* gas-phase reaction GaCl2(StBu) → GaCl2(SH) + Me2C=CH2: CCSD(T)//PBE0-D3(BJ) (remark: not checked against measurements) reaction enthalpy at 298 K 77.6 kJ/mol
* gas-phase reaction ZnBr2 + HF → ZnFBr + HBr: CCSD(T)//PBE0-D3(BJ) (remark: not checked against measurements) reaction enthalpy at 298 K 76.8 kJ/mol